Calculations on orthorhombic Cs2LiTiCl6 (Immm) with r²SCAN+U+rVV10 yield a mean electron mass of 3.90 m_e.
With r²SCAN, we obtain for tetragonal Na2FeNiAs2 (P-4m2) a net moment of 0.00 μB/atom.
Calculations on monoclinic CsMgScSe3 (P2_1/m) with r²SCAN+rVV10 yield a field gradient Vzz (Cs) of 5.56 ×10²¹ V/m², a field gradient's asymmetry (Cs) of 0.98, a quadrupole coupling size (Cs) of 0.461 MHz, a highest NQR line (Cs) of 0.088 MHz, a field gradient Vzz (Mg) of 0.83 ×10²¹ V/m² and a field gradient's asymmetry (Mg) of 0.87.
With r²SCAN+rVV10, we obtain for monoclinic CsAgYBr6 (C2) an energy of formation of -1.48 eV/atom.
Calculations on BaScIn (P4/nmm) with r²SCAN yield a mean Bader basin volume (Ba) of 34.5 Å³, a mean Bader basin volume (Sc) of 15.8 Å³ and a mean Bader basin volume (In) of 55.0 Å³.
Calculations on monoclinic La3CoPt (P2_1/c) with r²SCAN yield a states at the Fermi level per eV per atom of its element (La 5d) of 0.76, a states at the Fermi level per eV per atom of its element (La 4f) of 0.086, a states at the Fermi level per eV per atom of its element (Co 3d) of 0.43 and a states at the Fermi level per eV per atom of its element (Pt 5d) of 0.13.
With r²SCAN+U, we obtain for monoclinic KFe(CO3)(PO4) (P2_1) a volume of 15.4 Å³/atom.
With r²SCAN, we obtain for tetragonal Sc2Ni3IrSi4 (P-4m2) a permittivity at 633 nm (ε1) of 1.7 and a permittivity at 633 nm (ε2) of 16.